First-principles data

Ag1 Au2 Cu9 (P-3m1) was studied in DFT (r2SCAN), where its density of states within about 0.4 eV of the Fermi level equals 0.257 states/eV per atom.

Nb1 Pd8 Ti3 (C2/m) was studied in DFT (r2SCAN) (remark: doubtful: this method may have relaxed the cell to another structure than the given one), where its density of states within about 0.4 eV of the Fermi level equals 0.507 states/eV per atom.

Hf2 In1 (P6_3/mmc) was studied in DFT (r2SCAN), where its density of states within about 0.4 eV of the Fermi level equals 0.898 states/eV per atom and its highest zone-centre vibration of the computed cell equals 177.1 cm⁻¹.

TiNb2Al9 (Fmmm) (at 5 GPa) was studied in DFT (PBEsol), where its density of states within about 0.4 eV of the Fermi level equals 0.277 states/eV per atom.